We ran GW (G0W0 from HSE06) on NaLiTeO4 (I-4, no. 82) (+2.4% uniaxial deformation along [110], cell otherwise fixed) and found that its calculated Eg (direct) is 7.093 eV.
We ran DSH+SOC on NaAuSrSe2 (P2/c) and found that its calculated Eg (direct) is 3.866 eV.
When Se5S3 (P1) (at 6 GPa) is calculated with HSE06+D3, the calculated Eg (direct) is 1.934 eV.
When HgPb3STe3 (R3m, no. 160) is calculated with HISS, the calculated Eg (direct) is 1.493 eV and the directional harmonic mean hole mass ⟨1/mh*⟩⁻¹ is 0.267 m₀.
When Ga2AlP2Sb (Imm2, no. 44) is calculated with r²SCAN, the calculated Eg (direct) is 1.162 eV.
When Mg2YSbO6 (R-3, no. 148) (constrained to the Mg2BiSbO6 lattice) is calculated with DSH, the calculated Eg (direct) is 7.041 eV.
When Na2LiPSe4 (I-4, no. 82) is calculated with HSE06, the calculated Eg (direct) is 2.398 eV.
When monoclinic silver(I) carbonate is calculated with r²SCAN, the calculated Eg (direct) is 1.546 eV.
We ran PBE0 on Zn2SSe (P3m1, no. 156) (uniaxially strained by +1.5% along [0001]) and found that its calculated Eg (direct) is 3.229 eV.
When unstrained WS2 (3R, R3m) is measured, the smallest direct gap is 2.06 eV (77 K, A exciton transition energy, exciton binding not added). When 3R-tungsten disulphide (R3m, no. 160) (sheared by +3% between the [1-100] and [11-20] axes) is calculated with GFN1-xTB (tight binding), the calculated Eg (direct) is 2.001 eV.
We ran HISS on Al3GaC2O2 (Fmm2) and found that its calculated Eg (direct) is 2.912 eV.
We ran DD-r2SCANH on YAuSe2 (R-3m, no. 166) and found that its calculated Eg (direct) is 3.501 eV.
When Cu2CdSnSSe3 (Cm, no. 8) is calculated with PBE0+SOC, the calculated Eg (direct) is 1.415 eV.
When Li2BeSiTe4 (I-4) is calculated with PBEsol+D3(BJ), the calculated Eg (direct) is 1.608 eV.
We ran B3LYP on MgTiIrGa (F-43m) and found that its calculated Eg (direct) is 2.131 eV.
When yttrium monoaluminate perovskite (ε_biax = -1.6% in the (001) plane) is calculated with HISS, the calculated Eg (direct) is 8.106 eV.